First-principles data

rev-vdW-DF2 gives C₂H₅ on Ru(0001) with 5.9 preadsorbed Cl atoms per nm² (slab cell with a surface area of 1.02 nm²) a d_min(C–Ru), adsorbate C to surface Ru of 2.17 Å, a longest C-H bond length in the adsorbate of 1.11 Å and a C–C bond length in the adsorbate of 1.52 Å.